crystal	case	theory	remark	result
non-crystalline In-Zn oxide of metal composition In:Zn = 1:2	O atom (bonded to 1 In and 3 Zn; to 1 In and 4 Zn without the defect; 3.54 Å from the defect) at an O vacancy holding one H (charge +1; as H on metal; the missing O was bonded to 4 Zn; nearest metals Zn at 1.9 Å, Zn at 1.9 Å, Zn at 2.4 Å, Zn at 3.1 Å and Zn at 3.2 Å)	LAK on r²SCAN geometries	such values missed their lab check; a learned potential made the glass	¹⁷O NMR quadrupolar coupling parameter C_Q -2.20 MHz
amorphous In-Zn oxide (In:Zn = 2:1)	O atom (bonded to 4 Zn; 3.65 Å from the defect) at interstitial H (charge +1; as a hydroxyl; nearest metals Zn at 2.4 Å, Zn at 2.5 Å, Zn at 2.5 Å, In at 2.8 Å and Zn at 2.9 Å)	r2SCAN	such values missed their lab check; a learned potential made the glass	¹⁷O NMR quadrupolar coupling parameter C_Q 2.08 MHz; electric-field-gradient (EFG) asymmetry η 0.54
non-crystalline In–Ga–Zn oxide with [In]:[Ga]:[Zn] = 3:1:2	O atom (bonded to 2 In and 2 Zn; to 1 In and 2 Zn without the defect; 3.14 Å from the defect) at an O vacancy holding one H (charge -1; as H on metal; the missing O was bonded to 1 In, 1 Ga and 2 Zn; nearest metals Ga at 2.0 Å, Zn at 2.1 Å, Zn at 2.1 Å, In at 2.5 Å and Ga at 3.3 Å)	r2SCAN	such values missed their lab check; a learned potential made the glass; it may ionize in a larger cell; metals trap two of the electrons, and in HSE06 such forms are almost never as stable as charge +1	¹⁷O NMR quadrupolar coupling parameter C_Q 2.84 MHz; electric-field-gradient (EFG) asymmetry η 0.87
amorphous InGaZnO4 cooled from the melt at 3 K/ps	O atom (bonded to 3 In and 1 Zn at 2.06 to 2.55 Å), defect-free, melt-quenched sample 6	r2SCAN	such values missed their lab check; a learned potential made the glass	¹⁷O NMR quadrupolar coupling parameter C_Q 1.75 MHz; electric-field-gradient (EFG) asymmetry η 0.38
amorphous In-Ga-Zn oxide (In:Ga:Zn = 3:2:1)	O atom (bonded to 3 In at 2.11 to 2.15 Å), defect-free, quenched sample 3	r2SCAN	such values missed their lab check; a learned potential made the glass	¹⁷O NMR quadrupolar coupling parameter C_Q 5.08 MHz; electric-field-gradient (EFG) asymmetry η 0.09
non-crystalline In-Ga oxide of metal composition In:Ga = 1:5	O atom (bonded to 1 In and 2 Ga; 2.41 Å from the defect) at interstitial H (charge -1; as H on metal; nearest metals Ga at 1.5 Å, Ga at 2.2 Å, Ga at 2.6 Å, Ga at 3.2 Å and Ga at 3.3 Å)	r2SCAN	such values missed their lab check; a learned potential made the glass; usually not the lowest form at this charge; the sign means little, as η is near 1	¹⁷O NMR quadrupolar coupling parameter C_Q 5.76 MHz; electric-field-gradient (EFG) asymmetry η 0.91
amorphous In-Ga-Zn oxide (In:Ga:Zn = 2:3:1)	O atom (bonded to 1 In and 2 Ga at 1.86 to 2.10 Å), defect-free, quenched sample 4	HSE06 on r²SCAN geometries	such values missed their lab check; a learned potential made the glass	¹⁷O NMR quadrupolar coupling parameter C_Q 5.58 MHz
non-crystalline In–Ga–Zn oxide with [In]:[Ga]:[Zn] = 3:1:1	O atom (bonded to 1 In, 1 Ga and 1 Zn at 1.82 to 2.16 Å), defect-free, melt-quenched sample 5	r2SCAN	such values missed their lab check; a learned potential made the glass; the sign means little, as η is near 1	¹⁷O NMR quadrupolar coupling parameter C_Q 5.41 MHz; electric-field-gradient (EFG) asymmetry η 0.99
non-crystalline Ga-Zn oxide of metal composition Ga:Zn = 1:5	O atom (bonded to 2 Ga and 1 Zn; 3.05 Å from the defect) at an O vacancy holding one H (charge +1; as H on metal; the missing O was bonded to 1 Ga and 3 Zn; nearest metals Ga at 1.8 Å, Zn at 2.0 Å, Zn at 2.5 Å, Zn at 2.7 Å and Ga at 3.2 Å)	LAK on r²SCAN geometries	such values missed their lab check; a learned potential made the glass	¹⁷O NMR quadrupolar coupling parameter C_Q 4.38 MHz
non-crystalline In–Ga–Zn oxide with [In]:[Ga]:[Zn] = 1:1:2	O atom (bonded to 2 Ga and 2 Zn at 1.91 to 2.05 Å), defect-free, melt-quenched sample 7	HSE06 on r²SCAN geometries	such values missed their lab check; a learned potential made the glass	¹⁷O NMR quadrupolar coupling parameter C_Q -1.20 MHz
non-crystalline Ga-Zn oxide of metal composition Ga:Zn = 5:1	O atom (bonded to 2 Ga and 1 Zn; 3.12 Å from the defect) at interstitial H (charge -1; as a hydroxyl; nearest metals Ga at 2.5 Å, Zn at 2.5 Å, Ga at 2.6 Å, Ga at 2.7 Å and Ga at 2.9 Å)	LAK on r²SCAN geometries	such values missed their lab check; a learned potential made the glass; metals trap two of the electrons	¹⁷O NMR quadrupolar coupling parameter C_Q 5.70 MHz
amorphous In-Ga oxide (In:Ga = 1:2)	O atom (bonded to 3 Ga; 3.39 Å from the defect) at interstitial H (charge +1; as a hydroxyl; nearest metals Ga at 2.6 Å, Ga at 2.6 Å, Ga at 2.7 Å, Ga at 3.1 Å and In at 3.3 Å)	LAK on r²SCAN geometries	such values missed their lab check; a learned potential made the glass; includes a lasting rearrangement of the glass	¹⁷O NMR quadrupolar coupling parameter C_Q 5.06 MHz